DFT results

According to r²SCAN, the cobalt germanide Co5Ge (C2/m, no. 12) has a bulk elastic modulus of 197 GPa.
At the r²SCAN level, the (40-1) surface plane of copper magnesium nickel oxide Cu4Mg4NiO9 (Cm, no. 8) shows a surface energy of 0.96 J/m^2.
At the r²SCAN level, the (001) surface plane of potassium titanium ruthenium oxide KTiRu2O6 (Cmcm, no. 63) shows a surface energy of 0.35 J/m^2.
At the r²SCAN level, the (111) surface plane of DyCu4Ag intermetallic (F-43m, no. 216) shows a r2SCAN molecular adsorption energy of CH4 of -0.21 eV.